First-principles data

According to r2SCAN, with the LDA for the positron, CdPt6Sc5 (Immm) (vacancy: Pt1) (remark: may be too large) has a share of the positron within 2 Å of the missing Pt1 of 85 %.